Computed values

the gas-phase reaction CH3NHCH2CH2N(CH3)CH3 → CH3N(CH3)CH2CH2NCH2 + H2 / transition-state theory on r2SCAN-D4//PBE0-D3(BJ) with Lindemann falloff (remark: the same calculation in ωB97M-V missed its lab check on main-group rates) / log₁₀ of the unimolecular rate constant k_uni (s⁻¹) at 300 °C in 100 Pa of N2 -11.7